| compound | symmetry | case | functional | remark | result |
|---|---|---|---|---|---|
| HfPd4In3 | I4/mmm | (100) surface, 9.3 Å film | HSE06 | doubtful: it includes the strain energy of another functional's geometry | surface energy per unit area 1.14 J/m^2 |
| In<sub>2</sub>SeS | Imm2, No. 44 | - | r²SCAN+D3(BJ) | - | enthalpy of formation -0.71 eV atom⁻¹ |